At the HSE06 level, a substitutional F impurity at the O site in monoclinic zirconium(IV) oxide (charge 0, spin 1/2, on the O site with 3 Zr at a mean 2.09 Å, about C1 symmetry, nucleus: Zr with 6 O at 2.09 to 2.29 Å and 1 F at 2.22 Å, with the most spin) (remark: not checked against measurements) shows a quadrupolar coupling constant of ⁹¹Zr of -23.9 MHz and an asymmetry of the EFG tensor of 0.52.
According to DD-PBE0 on HSE06 geometries, Fe on Hf's site in HfZrO4 (Pc) (polar orthorhombic phase, Hf and Zr in alternate (001) planes, charge -1, spin 5/2, about C1 symmetry, nucleus: Zr with 7 O at 2.02 to 2.29 Å, 3.59 Å from the atom with the most spin) (remark: not checked against measurements; the sign means little, as η is near 1) has a quadrupolar coupling constant of ⁹¹Zr of 21.5 MHz.